| compound | case | functional | remark | EB(Cl 2p3/2) (adsorbate-free surface E_vac = 0, calibrated to one experimental line) [eV] |
|---|---|---|---|---|
| clean α-Al₂O₃(0001) surface | Cl atom (bonded to Si, and to Al of the surface; one of 2 alike) of intact adsorbed SiH2Cl2, surface coverage 0.73 nm⁻² | r2SCAN ΔSCF on r2SCAN+rVV10 geometries | its lab check passed, but had no case like this; at best metastable, as a reacted form is lower | 206.62 |